First-principles data

a-InGaZnO4, O atom (bonded to 1 Ga and 3 Zn; to 1 Ga and 2 Zn without the defect; 2.98 Å from the defect) at an O vacancy (charge 0; the missing O was bonded to 2 In and 1 Zn; nearest metals Zn at 1.7 Å, In at 1.8 Å, In at 2.2 Å, Zn at 2.7 Å and Zn at 3.1 Å) by r2SCAN (remark: such values missed their lab check; a learned potential made the glass) → ¹⁷O C_Q 3.41 MHz, EFG asymmetry parameter η 0.56